First-principles data

monoclinic Tl₂KRbBr₄ in P2/m / r²SCAN+rVV10 / absolute value of the nuclear quadrupole coupling constant of potassium: 0.271 MHz / highest nuclear quadrupole resonance frequency of potassium: 0.150 MHz